Calculated properties

Task: estimate the HISS result for the Ru2Co3 (001) surface in Immm (12.6 Å film).
Answer: largest local magnetic moment (spin contribution) 2.368 μ_B

Q: What does HSE06 hybrid DFT give for Ni7GeSb2P2 in I4/mmm?
A: The density of states N(E) averaged over approximately E_F ± 0.4 eV is 0.304 states/eV per atom.

Q: What does PET-OMat-S (machine-learned potential) give for Mg4Bi2N in I4/mmm?
A: The mean atomic volume is 21.0 Å^3/atom.

Q: What does HSE06 hybrid DFT give for a substitutional P impurity at the As site (PAs) (4-fold site) in KCd2Zn2As3 in R-3m (1 in 12)?
A: The ΔE_sub is 0.09 eV.

Q: What does r2SCAN+D3(BJ) give for a 2D slab of VSe2 in P-6m2 (1 layer)?
A: The energy of cleavage is 0.43 J/m2.

Q: What does GGA-PBEsol give for Rh4Cu5 in I4/mmm?
A: The R(589 nm) is 69.85 %, the n at 589 nm is 2.811, the Im(ñ) at 589 nm is 4.772, the n at 193 nm is 1.067 and the Im(ñ) at 193 nm is 1.833.

Task: estimate the GGA-PBEsol result for a substitutional Sr impurity at the K site (SrK) in CsKO2 in C2/c (1 in 8).
Answer: net spin magnetisation per cell 0.926 μ_B and largest local magnetic moment (spin contribution) 0.030 μ_B

Q: What does optPBE-vdW give for the (11-20) surface of ZrNb2WN4 in P3m1 (4.5 Å film)?
A: The workfunction is 4.09 eV.

Task: estimate the GGA-PBEsol result for Y2SiMoO8 in C2 (remark: doubtful: it relaxed to a cell whose proportions differ from the given one's by over 8%).
Answer: computed widest DOS gap near the Fermi level E_F 2.371 eV and computed gap between the highest occupied and lowest unoccupied levels 2.371 eV

Q: What does PBEsol+DMFT give for CrSb3S8 in R-3m?
A: The maximum dynamically screened moment of a d shell in the paramagnetic state is 2.452 μ_B and the largest instantaneous d-shell magnetic moment is 2.903 μ_B.

Q: What does r2SCAN+D3(BJ) give for a 2D slab of TaSe2 in Cmce (3 layers)?
A: The density of states N(E) averaged over approximately E_F ± 0.2 eV is 0.773 states/eV per atom.

Q: What does r2SCAN+SOC give for Ag2CuInS4 in I-4?
A: The density of states N(E) averaged over approximately E_F ± 0.4 eV is 0.630 states/eV per atom.

Q: What does DFT-LDA give for a substitutional Ta impurity at the Zr site (TaZr) (site 2 of 5) in Hf3Zr5N8 in P3m1 (20% Ta)?
A: The density of states N(E) averaged over approximately E_F ± 0.4 eV is 0.275 states/eV per atom.

Task: estimate the HSE06 hybrid DFT result for the RbAgO2 (100) surface in C2/c (6.5 Å film).
Answer: ⟨d_NN⟩ 2.212 Å, slab thickness between the outermost nuclei 4.676 Å and shortest nearest-neighbor distance 1.981 Å

Task: estimate the MN15 result for Cu3AgZn2Zr2Se8 in C2.
Answer: median optical transition energy E_med 6.579 eV

Task: estimate the PBEsol+D3 result for a substitutional C impurity at the N site (CN) (next to 1 Al and 3 Ga) in InGa3Al2N6 in P31m (1 in 18) (remark: doubtful: it includes the strain energy of another functional's geometry).
Answer: ΔE_sub 4.51 eV

Q: What does GGA-PBEsol give for ScRhAs in P-62m?
A: The lowest ω_opt(Γ) (< 0 if imaginary) is 69.02 cm^-1.

Q: What does rVV10 give for a substitutional Bi impurity at the S site (BiS) in 2H-NbS2 (1 in 16)?
A: The density of states N(E) averaged over approximately E_F ± 0.4 eV is 0.699 states/eV per atom.

Q: What does DFT-LDA give for a sheet of In2ZrI6 in R-3 (4 layers)?
A: The VBM depth below vacuum is 5.62 eV.

Q: What does r2SCAN meta-GGA give for B substituting for Zn (site 2 of 4) in Hg3Zn4Te7 in P1 (1 in 8)?
A: The lattice parameter a is 4.437 Å, the b lattice parameter is 9.962 Å, the unit cell dimension c is 10.78 Å, the ⟨d_NN⟩ (dopant site, 4-fold coordination) is 2.374 Å and the volume change per atom is -1.892 %.

Q: What does GGA-PBEsol give for Er substituting for Sn in tetragonal Si2GeSn in P-4m2 (1 in 8) (remark: doubtful)?
A: The net spin magnetisation per cell is 2.889 μ_B and the largest local magnetic moment (spin contribution) is 2.599 μ_B.

Q: What does OFR2 give for 211 MAX phase V2AlC?
A: The density of states N(E) averaged over approximately E_F ± 0.4 eV is 0.547 states/eV per atom.

Task: estimate the r2SCAN+SOC result for a substitutional In impurity at the Pd site (InPd) (next to 2 Pd, 6 Ru and 4 Ta) in Ta2Ru3Pd3 in Pmmm (1 in 12).
Answer: density of states N(E) averaged over approximately E_F ± 0.4 eV 0.645 states/eV per atom

Task: estimate the r2SCAN meta-GGA result for a neutral Sc vacancy in ScHfN2 in R-3m (28-atom cell, from the pure elements).
Answer: ΔE_f 3.59 eV

Task: estimate the PET-OMat-S (machine-learned potential) result for a neutral Ga vacancy (site 4 of 4) in Ga3As2Sb in R3 (24-atom cell, from the pure elements).
Answer: ΔE_f 2.63 eV

Task: estimate the r2SCAN meta-GGA result for Cd2ZnTe3 in Cc.
Answer: computed bandgap 1.31 eV

Q: What does r2SCAN meta-GGA give for a substitutional Mn impurity at the Fe site (MnFe) in CuFeI4 in C2 (1 in 6)?
A: The net spin magnetisation per cell is 1 μ_B and the largest local magnetic moment (spin contribution) is 4.374 μ_B.

Task: estimate the MS0 result for NdTlSe2 in R-3m (remark: not the ground state; doubtful: the cell isn't fully relaxed).
Answer: magnetization M 0.75 μB per atom

Q: What does PET-OMAD-S (machine-learned potential) give for Mg6Rh2Pd in P-3m1 (remark: without LO-TO splitting)?
A: The maximum zone-center phonon frequency (no LO-TO splitting) is 331 cm^-1.

Q: What does r2SCAN meta-GGA give for Ba2TiMoO6 in I4/mmm?
A: The density of states N(E) averaged over approximately E_F ± 0.4 eV is 0.351 states/eV per atom.

Task: estimate the HSE12 result for a substitutional Te impurity at the Cl site (TeCl) in Cs2HfF4Cl2 in C2/m (1 in 8).
Answer: computed widest DOS gap near the Fermi level E_F 3.205 eV, computed gap between the highest occupied and lowest unoccupied levels 1.795 eV, net spin magnetisation per cell 1 μ_B and largest local magnetic moment (spin contribution) 0.598 μ_B

Task: estimate the r2SCAN meta-GGA result for Cu substituting for Mn (next to 8 Mn) in Mn3Co in Fm-3m (1 in 24) (remark: doubtful: it includes the strain energy of another functional's geometry).
Answer: ΔE_sub 8.80 eV